DD-RSH-CAM predicts that Mn on Mg's site in MgAl2O4 spinel [Fd-3m] (remark: this charge state isn't settled) has a distance from the Mn atom to its nearest neighbour, O (charge 0) of 2.00 Å and a displacement of the Mn atom from the lattice site (charge 0) of 0.00 Å.
DD-RSH-CAM gives interstitial Mn in HfSiO4 [I41/amd] a distance from the Mn atom to its nearest neighbour, O (charge +4) of 1.83 Å, a distance from the Mn atom to its nearest neighbour, O (charge +3) of 1.83 Å, a distance from the Mn atom to its nearest neighbour, O (charge +2) of 1.96 Å, a distance from the Mn atom to its nearest neighbour, O (charge +1) of 2.00 Å, a distance from the Mn atom to its nearest neighbour, O (charge 0) of 2.03 Å and a distance from the Mn atom to its nearest neighbour, O (charge -1) of 2.05 Å.